| compound | space group | system | method | remark | result |
|---|---|---|---|---|---|
| fourth intermediate in the aqueous cleavage of the Si-N bond of Si(NH2)3-NHBH2 (a cluster model of SiBN) by water (helped by H3PO4) | - | 3 further explicit waters, etchant at 1 mol/L, associative path; at this point: adduct | ωB97M-V/SMD//B3LYP-D4 | - | WBI of the Si–N bond to the leaving group 0.60; charge of the central Si in Knizia's intrinsic atomic orbital scheme 1.73 e; IAO partial charge of the leaving nitrogen atom -0.91 e |
| amorphous Ga-Zn oxide (Ga:Zn = 1:2) | - | O atom (bonded to 4 Zn; 3.94 Å from the defect) at interstitial H (charge +1; as a hydroxyl; nearest metals Ga at 2.4 Å, Zn at 2.4 Å, Zn at 2.5 Å, Zn at 2.9 Å and Zn at 3.0 Å) | r2SCAN meta-GGA | not checked against measurements; a learned potential made the glass; includes a lasting rearrangement of the glass; without the cell's charged background, about 0.2 eV higher per unit of positive charge; with the core hole its sign may differ | initial-state contribution to the O 1s binding energy shift from the average over O atoms in the defect-free film -0.16 eV; initial-state oxygen 1s core-electron binding energy minus that of the same atom without the defect 0.14 eV |
| OH-terminated α-cristobalite SiO2(101) with 4.9 OH nm⁻² as single silanols | - | reaction O-H* + O-AlMe(OiPr)* → (O)2Al(OiPr)* + CH4 (later ligand exchange; following O-H* + AlMe2(OiPr) → O-AlMe(OiPr)* + CH4; the grafted Al is bonded to one O and one OH of the surface), 1.63 nm² cell | HSE06-D3(BJ)//r2SCAN+rVV10 with a ωB97M-V cluster correction | not checked against measurements | reaction energy ΔE with the products at infinite separation -0.55 eV; energy of reaction to the adsorbed products, without desorption -0.71 eV; gaseous product desorption energy 0.17 eV |
| uncovered (110) face of molybdenum | - | band of the torsion of CH3 bonded to C (3 modes per cell) at the reacting site after the step SiH3(NiPr2) → SiH3* + NiPr2*, 1.1 nm² cell | rev-vdW-DF2 | not checked against measurements; the product may have lower forms | IR intensity per cell from the dynamic dipole normal to the surface 0.0 km/mol |
| hydroxylated Al2O3(0001) of the α phase, with 15.3 bridging OH groups per nm² | - | reaction O-H* + InCp → O-In* + CpH (first ligand exchange), 1.37 nm² cell | r2SCAN+rVV10 | - | In–O interatomic distance for the new bond in the product structure 2.39 Å |
| reaction Si2H6* → SiH3SiH2* + H* on Ni/Si-terminated NiSi(111) with 1.9 dmap (1-dimethylamino-2-propoxide) per nm² preadsorbed | - | 1.54 nm² cell, dmap: 1-dimethylamino-2-propoxide | harmonic transition-state theory on optB88-vdW//rev-vdW-DF2 | the same calculation in rev-vdW-DF2 missed its lab check on clean surfaces' barriers; an adsorbed state may be short-lived; the layer has a lower arrangement that the search missed; the surface itself rearranges | log10 of the forward rate coefficient in s⁻¹ at 200 °C 12.5; log10 of the forward rate coefficient in s⁻¹ at 300 °C 12.6; log10 of the forward rate coefficient in s⁻¹ at 400 °C 12.7 |
| uncovered (111) face of copper | - | C atom (bonded to N and 3 C) of intact adsorbed tBuNH2, coverage 1.14 per nm² | r2SCAN ΔSCF on r2SCAN+rVV10 geometries | not checked against measurements | initial-state part of the C 1s shift (relative to C bonded to N and 3 C in gaseous tBuNH2, after adding the adsorbate-free surface's work function) 1.79 eV |
| amorphous Ga-Zn oxide (Ga:Zn = 5:1) | - | Ga atom (bonded to 5 O; to 4 O without the defect; 2.92 Å from the defect) at interstitial H (charge +1; as a hydroxyl; nearest metals Ga at 2.3 Å, Ga at 2.4 Å, Ga at 2.7 Å, Ga at 2.9 Å and Ga at 3.0 Å) | HSE06 on r2SCAN geometries | such values missed their lab check; a learned potential made the glass; the sign means little, as η is near 1 | ⁷¹Ga C_Q -22.7 MHz |
| polar o-phase (Pca21) Hf0.5Zr0.5O2 (111) layer between two grounded Rh (111) contacts | - | 6 cation planes thick, ordered alloy, fcc Rh strained to fit the film, abrupt single-domain model, polarization counted from cubic fluorite, with 1/2 O removed and 1/2 F added for each outermost cation at its top interface, polarized away from the top interface | r2SCAN+rVV10 | not checked against measurements | fraction of the bulk out-of-plane polarization retained at the center of the film 111 % |
| orthorhombic tantalum(V) nitride | - | Pd incorporated on the Ta sublattice, on the 4c site with 6 N neighbours at a mean 2.08 Å | DD-RSH-CAM | a lower state may be missing; a further charge may be stable | lowest stable charge state -3 e |
| model 4 of SiO2 on polar 4H-SiC surfaces | - | C atom (bonded to 1 H at 1.08 Å and 3 C at 1.62 to 1.66 Å; 1.2 Å from the defect's centre; 0.9 Å into the 4H-SiC from the interface at the Si face (0001) of 4H-SiC) at a regular C-C bond with added 2 F (charge -2; 0.2 Å into the amorphous SiO2 from the interface at the Si face (0001) of 4H-SiC) in a stack | HSE06 hybrid DFT | one small model of the interface; the passivant doesn't stay bonded at the defect | ground-state IAO charge of C -0.10 e |
| amorphous In-Ga-Zn-O (In:Ga:Zn = 2:1:3) | - | O atom (bonded to 1 In and 3 Zn; 3.29 Å from the defect) at interstitial H (charge -1; as H on metal; nearest metals Zn at 1.7 Å, In at 1.9 Å, Zn at 2.9 Å, Zn at 3.4 Å and Ga at 3.5 Å) | r2SCAN meta-GGA | such values missed their lab check; a learned potential made the glass; usually not the lowest form at this charge; includes a lasting rearrangement of the glass | nuclear quadrupole coupling constant C_Q of ¹⁷O 3.00 MHz; EFG asymmetry parameter η 0.53 |
| amorphous In-Ga-Zn-O (In:Ga:Zn = 3:1:1) | - | In atom (bonded to 5 O; to 6 O without the defect; 2.50 Å from the defect) at an O vacancy (charge +2; the missing O was bonded to 2 In, 1 Ga and 1 Zn; nearest metals Zn at 2.3 Å, In at 2.5 Å, In at 2.7 Å, Ga at 2.9 Å and In at 3.1 Å) | LAK on r2SCAN geometries | such values missed their lab check, which had only other elements; a learned potential made the glass | ¹¹⁵In nuclear quadrupole coupling constant (C_Q) 263 MHz |
| Ta4N3 | I4/mmm | interstitial Sn, vacancy-ordered rock-salt structure | RPBE on r2SCAN geometries | not checked against measurements | solution energy of Sn relative to bulk Sn 8.32 eV |
| rutile stannic oxide | - | Cu incorporated on the Sn sublattice, net spin 3 μB at charge 0 and 2 μB at charge -1 | HSE06 hybrid DFT | the spin is unsure; from an extrapolated curve; such barriers missed their lab check, and real ones can be far lower | Marcus electron-capture barrier, q = 0 0.30 eV; ΔE_b for hole capture, q = -1 (classical, from potential energy curves along the configuration coordinate) 0.01 eV; hole capture barrier from Marcus theory (initial charge state -1) 0.01 eV |
| rearranged form of amorphous HfO2 with F | - | recoil ejection of O from the surface, kick along the outward normal to the O atom, which has 3 O-Hf bonds to the surface and lies 3.15 Å below the highest atom, 1.19 nm² cell at 0 K | r2SCAN meta-GGA | a learned potential made the glass | mean oxygen-hafnium bond length to the surface before the kick 2.10 Å; net Bader charge of the kicked oxygen atom prior to recoil -1.28 e; average Bader charge on the bonded Hf neighbours prior to recoil 2.63 e |
| SnF4 (001) | - | reaction Sn(PEt3)* + 4 F* → Sn vacancy + SnF4(PEt3)(g) at a top Sn atom (originally bonded to 6 F), 1.65 nm² cell | HSE06-D3(BJ)//r2SCAN+rVV10 | not checked against measurements; a state may be metastable | E_des(etch product) 5.02 eV |
| beta-gallia | C2/m | S incorporated on the O sublattice next to a vacancy on the O sublattice, on the O site with 3 Ga neighbours at a mean 1.91 Å and the O site with 3 Ga neighbours at a mean 1.91 Å, net spin 0 μB at charge +2 and 1 μB at charge +1, in a metastable form at charge +2 | DD-r2SCAN | one charge is never the lowest (negative U); such values missed their lab check | Franck–Condon energy E_FC in final charge state +2, from the ground-state geometry of initial charge state +1 1.57 eV |
| cubic cobalt monosilicide | P2_13 | one P atom captured by the Si monovacancy, P next to 7 Co and 6 Si | r2SCAN+rVV10 on rescaled r2SCAN geometries | not checked against measurements | interstitial P–vacancy binding energy without zero-point correction (positive = attractive) 8.34 eV; vacancy trap binding energy for the phosphorus interstitial (attraction positive, r2SCAN ZPVE included) 8.36 eV |
| gas-phase ligand-exchange reaction HfF4 + SiCl(CH3)3 → HfClF3 + SiF(CH3)3 | - | - | ωB97X-D3(BJ) | - | r(Hf–Cl) for the bond formed in the first product 2.34 Å; Hf-Cl Mayer BO (bond formed, product 1) 1.08; Hirshfeld atomic charge of hafnium in product 1 0.96 e; r(Si–F) for the bond formed in the second product 1.62 Å; Mayer's bond order for the new silicon-fluorine bond in the second-listed product 1.07; Hirshfeld charge at the Si center of the second product 0.45 e |
| (111)-oriented silicon with hydrogen surface termination outside the reaction site | - | band of the Si-H stretch of SiH3 bonded to Si (one mode per cell) at the reacting site after the step Si2H6(g) → Si2H5* + H* (at two neighbouring top atoms (bare Si and bare Si)), 1.2 nm² cell | r2SCAN+rVV10 | the product may have lower forms | harmonic frequency 2216 cm^-1; Morse-corrected vibrational frequency 2140 cm^-1; harmonic wavenumber after deuteration (H → D) 1598 cm^-1 |
| hexagonal vanadium mononitride | P-6m2 | Hf impurity, rich limits set by the pure elements or spontaneous vacancies, ignoring other compounds | RPBE on r2SCAN geometries | the same calculation in r2SCAN missed its lab check; this route is in doubt | activation energy for V-vacancy-mediated diffusion at equilibrium under V-rich conditions, referenced to the most stable site 5.89 eV; activation energy for V-vacancy-mediated diffusion at equilibrium under N-rich conditions, referenced to the most stable site 3.94 eV |
| a 6-atom Ag cluster on monolayer MoSe2 | - | unreacted with the surface | HSE06+D3(BJ)//r2SCAN+rVV10 | the same calculation in r2SCAN+rVV10 missed its lab check; the flat form isn't level | total energy difference, heaped or upright configuration minus flat-lying configuration -0.23 eV |
| transition state of the first step in aqueous-phase Sc-O cleavage of the Sc2O3 model compound Sc(OH)2(H2O)-OSc(OH)2(H2O) by HF plus H3O⁺ | - | 3 further explicit waters, etchant at 1 mol/L, its parts already together, a path on which the metal first binds the new group; at this point: Sc-F forms | B3LYP-D4/C-PCM | - | absolute value of the imaginary frequency 92 cm^-1; angle θ between the incipient bond and the bond to the leaving group (LG) 86 deg |
| amorphous In-Ga-Zn-O (In:Ga:Zn = 1:1:2) | - | O atom (bonded to 2 In and 1 Ga; 3.33 Å from the defect) at interstitial H (charge -1; as H on metal; nearest metals Zn at 1.7 Å, Zn at 1.8 Å, Zn at 2.8 Å, Zn at 3.0 Å and In at 3.0 Å) | HSE06 on r2SCAN geometries | such values missed their lab check; a learned potential made the glass; usually not the lowest form at this charge | nuclear quadrupole coupling constant C_Q of ¹⁷O 4.64 MHz |
| loss of Cl from SiHCl3* giving SiHCl2* + Cl* on Si-terminated MnP-type RhSi(011), axes b < a < c, pre-dosed with 12.6 Si per nm² | - | 1.58 nm² cell | optB88-vdW//rev-vdW-DF2 | the same calculation in rev-vdW-DF2 missed its lab check on clean surfaces' barriers; the search may have missed a lower arrangement of the layer; the saddle is mainly another motion than the bond's breaking | activation energy from the adsorbed reactant 0.41 eV; transition-state energy relative to the gas-phase reactant -0.13 eV |
| tetragonal polymorph of Hf0.5Zr0.5O2 (P42/nmc) with 6.25% of its cation sites taken by Y and 3.12% by W | - | stress-free, one quasi-random Zr15Hf14Y2WO64 cell | r2SCAN+rVV10 | not checked against measurements | Hill bulk modulus, B_H 186 GPa; G_VRH 63 GPa |
| amorphous In-Zn oxide (In:Zn = 2:1) | - | O atom (bonded to 3 In and 1 Zn; to 2 In and 2 Zn without the defect; 2.19 Å from the defect) at an O vacancy (charge +2; the missing O was bonded to 2 In and 2 Zn; nearest metals Zn at 2.0 Å, In at 2.2 Å, Zn at 2.3 Å, In at 2.4 Å and In at 3.6 Å) | HSE06 on r2SCAN geometries | such values missed their lab check; a learned potential made the glass; includes a lasting rearrangement of the glass | nuclear quadrupole coupling constant C_Q of ¹⁷O -3.32 MHz |
| H3O⁺-mediated hydrolytic rupture of the Zr–N bond of the oxidized zirconium nitride surface model Zr(OH)3-NH2 in aqueous acid | - | 3 further explicit waters, etchant at 1 mol/L, hydrolysis | ωB97M-V/C-PCM//B3LYP-D4 | this method missed its lab check; the change with temperature is unreliable; the metal has fewer neighbors than in many solids, so may react far more easily than its film; the metal may hold too few waters; ωB97M-V's barriers on metals are below measured ones | log10 of the reaction rate per bond in 1/s from the Eyring equation at 80 °C with 1 M etchant 4.9; log10 of the reaction rate per bond in 1/s from the Eyring equation at 160 °C with 1 M etchant 6.3 |
| gaseous CoCp(NMe3) | - | name: (cyclopentadienyl)(trimethylamine)cobalt | r2SCAN-D4//ωB97X-D3(BJ) | not checked against measurements; the ion is at best metastable; a dipole-bound anion wouldn't show in this basis | adiabatic electron affinity (anion is a weakly bound complex of fragments) -0.44 eV |
| polar orthorhombic (Pca21) Hf0.5Zr0.5O2 with Ba on 6.25% of the cation sites and Nb on 12.5% of the cation sites | - | stress-free, one quasi-random Hf13Zr13Nb4Ba2O64 cell, single domain, axis 1 the long one and 3 along the polarization as counted from fluorite | r2SCAN+rVV10 | not checked against measurements | stiffness matrix element C11 317 GPa; stiffness matrix element C22 338 GPa; stiffness matrix element C33 329 GPa; stiffness matrix element C23 116 GPa; stiffness matrix element C13 94 GPa; stiffness matrix element C12 124 GPa |
| hydrogen-passivated Ge(100)-2×1 surface with one hydrogen atom on each dimer atom | - | etch step H(g) → H (on the site's neighbour Ge), with the surface's Ge-Ge parted (the first reaction of H• near the Ge-Ge back bond of (*Ge)2GeH2; once the site has reacted with 1 H2), 1.28 nm² cell | HSE06-D3(BJ)//r2SCAN+rVV10 with a ωB97M-V cluster correction | not checked against measurements | reaction energy ΔE_r (product relative to isolated reactants) -0.89 eV |